Crystal  Space group  Case  Functional  Result  experiment
Zr3CdO(110) slab  #221  -  DFT (r2SCAN)  surface energy per unit area 1.70 J/m2  -
AlV2N3  #166  -  DFT (r2SCAN)  net magnetization 0.00 μ_B/atom  -
ordered Hf0.5Ti0.5TaRe2  #123  -  DFT (r2SCAN)  bulk modulus B 262 GPa  -
Ag2ZnIn2S5  Cm  -  AMSET without the carriers' screening of phonons (r2SCAN's bands fitted to HSE06's, with spin-orbit coupling)  μh (AMSET, 600 K) 9 cm²/Vs; maximum p-type power factor at 600 K from AMSET 4.1 μW/(cm K²); p-type Seebeck coefficient S (10¹⁹ cm⁻³, 600 K, AMSET) 390 μV/K; maximum p-type thermoelectric figure of merit at 600 K (assumed κL) 0.22; AMSET-calculated p-type mobility at 600 K along the axis with the second-highest mobility 4 cm²/Vs; intrinsic hole–polar-phonon scattering rate at 600 K 198.8 per ps  -
ordered CsInTe0.5S1.5  #8  -  r2SCAN+rVV10  net magnetization 0.00 μ_B/atom  -
Mg4ScO5  R-3m  -  r2SCAN, from the optical spectrum  free-carrier plasma frequency ωp 2.05 eV  -
RbTaS2  #194  -  DD-r2SCANH with spin-orbit coupling  calculated band gap 1.23 eV  -
IrSiAs  #31  temperature: 300  Boltzmann equation in PET-MAD, on a structure that the potential relaxed and DFT didn't  MLIP-BTE ⟨κ_lat⟩ at room temperature 28.67 W m⁻¹ K⁻¹; lattice thermal conductivity along the most conductive direction at room temperature from the Boltzmann transport equation with a machine-learned potential 31.90 W m⁻¹ K⁻¹; LTC in the most thermally resistive direction at room temperature from the phonon Boltzmann equation with MLIP force constants 25.07 W m⁻¹ K⁻¹; anisotropy factor κ_lat(max)/κ_lat(min) at room temperature from the BTE with MLIP force constants 1.27; isotopically pure mean κL at room temperature (MLIP, BTE) 29.00 W m⁻¹ K⁻¹; mean ratio of phonon linewidth to phonon frequency at room temperature from the Boltzmann equation with MLIP force constants 0.46 %  -
Ga3Al5O12  R-3  no spin  hybrid DFT (HSE06)  calculated band gap 5.98 eV  -
Cr2MoO6  P42/mnm  -  HSE06, on the structure from r2SCAN+U  optical dielectric constant ε∞ calculated with HSE06 6.50  -
phenakite-type Be2GeO4  -  -  hybrid DFT (HSE06)  calculated band gap 6.25 eV  -
Mo2Tc5Ge2  #63  -  DFT (r2SCAN)  mean atomic volume 14.4 Å³ per atom  -
TlPb2LaSnSe5  R3m  (0001) surface  DFT (r2SCAN)  surface energy per unit area 0.22 J/m2  -
CaCu4As2  #166  -  DFT (r2SCAN)  mass density 6.66 g cm⁻³; cohesive energy 3.75 eV atom⁻¹; density of states at the Fermi energy 0.183 per eV per atom  -
Ga2Al2SnO8  #12  -  DFT (r2SCAN)  net magnetization 0.00 μ_B/atom  -
Lu3HfTe4  #221  -  r2SCAN+rVV10  calculated band gap 0.00 eV  -
ZrSnO4  Cmmm  temperature: 300  DFT (r2SCAN)  LTC in the direction of easiest heat flow at room temperature from the phonon Boltzmann equation at the r2SCAN level 39.30 W m⁻¹ K⁻¹; direction-averaged phonon thermal conductivity of the isotopically pure crystal at room temperature from the Boltzmann transport equation with r2SCAN 30.31 W m⁻¹ K⁻¹; Γ_4ph/Γ_total of heat-carrying phonons at room temperature (r2SCAN, BTE) 4.0 %; mean free path above which phonons carry half of the heat at room temperature (Boltzmann transport, r²SCAN) 63.3 nm; a-axis lattice thermal conductivity at room temperature (r2SCAN, phonon BTE) 25.36 W m⁻¹ K⁻¹; component of the lattice thermal conductivity tensor along b at room temperature (DFT-r2SCAN, BTE) 23.70 W m⁻¹ K⁻¹  -
TlGdTi2O6  #26  -  DFT (r2SCAN)  rigidity modulus 48 GPa; tensile modulus 129 GPa  -
Ta3Ru2  #166  -  DFT (r2SCAN)  energy relative to competing phases 39 meV per atom; density of states at the Fermi energy 0.71 per eV per atom  -
Pb2Sb2O7  P3121  -  hybrid DFT (HSE06)  calculated band gap 2.58 eV  -
Pr3Th4N7  R3  -  DFT (r2SCAN)  photon-energy span of the optically clear window above the lowest-lying plasmon mode 0.26 eV; spectral width of the hyperbolic region 0.00 eV; chroma 47; lightness index L* 42; colour coordinate a* 47; CIE 1976 colour parameter b* -5  -
Al3Ge2Sb3  #160  -  hybrid DFT (HSE06)  calculated direct band gap 0.39 eV  -
Rb2BaPb2UO9  #164  -  hybrid DFT (HSE06)  mean atomic volume 15.5 Å³ per atom  -
LiFe3AlSi3N8  #81  -  DFT (r2SCAN)  mean atomic volume 10.2 Å³ per atom  -
ilmenite-type MgGeO3  -  -  hybrid DFT (HSE06)  formation energy -2.20 eV atom⁻¹  MgGeO3 (phase not stated): formation enthalpy -2.5046 eV/atom (298 K)
TiNi  #227  no spin  DFT (r2SCAN)  formation energy -0.33 eV atom⁻¹  TiNi (B2, Pm-3m): formation enthalpy -67.7 kJ/mol (298.15 K, calorimetry)
Cs4GeSe4  P-43n  -  r2SCAN+rVV10  mass density 4.25 g cm⁻³; energy relative to competing phases -31 meV per atom; cohesive energy 3.23 eV atom⁻¹  -
CoFe2Se2S(001) slab  #59  -  DFT (r2SCAN)  valence band maximum below the vacuum level 5.26 eV  -
Zn2BiSb3  #19  -  r2SCAN+rVV10  net magnetization 0.00 μ_B/atom  -
Zr2BeAl3  P63/mmc  -  DFT (r2SCAN)  net magnetization 0.00 μ_B/atom  -
Ag2InGaTe3Se  P1  (10-1) surface  DFT (r2SCAN)  surface energy per unit area 0.29 J/m2  -
MgZnGe2As4  P2221  -  hybrid DFT (HSE06)  calculated direct band gap 1.24 eV  -